DFT results

BiSbTe3 (R3m), sheet, 2 layers / rev-vdW-DF2 (remark: doubtful) / electron affinity χ 4.62 eV
AlIn5TeSe3S2, sheet / DFT (LDA) (remark: doubtful) / electron affinity χ 4.61 eV
orthorhombic Ge2SSe (Pmc2_1), two-dimensional (2D) nanosheet, 4 layers / HSE06@PBE (remark: doubtful) / electron affinity χ 3.72 eV
mohite (dicopper tin trisulfide), (010)-oriented surface, 17.1 Å film / HSE03 / electron affinity χ 4.82 eV
trigonal CGe6Si (P3m1), (11-20)-oriented surface, 9.5 Å film / DFT-PBEsol / electron affinity χ 4.47 eV
B1 lead sulfide, (110)-oriented surface, 12.5 Å film / DFT-PBE / electron affinity χ 3.43 eV; vs expt.: PbS (Fm-3m): electron affinity = 4.6 eV (300 K)
ZrSiC2 (R3m), (11-20) surface, 9.9 Å film / DFT (LDA) / electron affinity χ 3.16 eV
ferroelectric LiNbO3 (R3c), (11-20) surface, 10.1 Å film / DFT-PBEsol / electron affinity χ 3.84 eV; vs expt.: LiNbO3 (R3c): electron affinity = 1.5 eV